SiCl3 adsorbed on Si-terminated TaSi2(10-12) by rev-vdW-DF2 → shortest Si–Ta bond length between adsorbate and surface 2.63 Å, longest Cl-Si bond length in the adsorbate 2.12 Å
Si(001)-supported HfO2/SiO2 containing Al dopants, Si atom (bonded to 4 Si at 2.35 to 2.36 Å; 7.2 Å into the Si from the Si/SiO2 interface at the channel's lower face) in a stack by HSE06 ΔSCF (remark: atoms' shifts narrowly missed their lab check; one small model of the interface; the frozen core made Si's shifts 12% too large in test molecules) → Si 2p core-level shift with respect to the mean binding energy in the silicon interior 0.01 eV
free pair of neutral carbon and rhenium atoms, lowest potential curve found, separated-atom asymptote set to zero by scalar-relativistic PBE0 (remark: not checked against measurements) → E_int at R = 0.5 Å 682.7 eV, E_int at R = 0.6 Å 378.3 eV, E_int at R = 0.7 Å 215.1 eV
4H-SiC (P63mc), interstitial C next to interstitial C, 4H polytype, charge +2, Cs symmetry, local vibrational mode: the highest of 4, shared by the defect's C and C by HSE06 at r²SCAN's lattice → ν_harm 1902 cm-1